Computed values

Calculations on the gas-phase dissociation MgMe(NH2)⁺ → MgMe + NH2⁺ with ωB97M-V//ωB97X-D3(BJ) (remark: not checked against measurements) yield a dissociation energy at 0 K of 6.38 eV.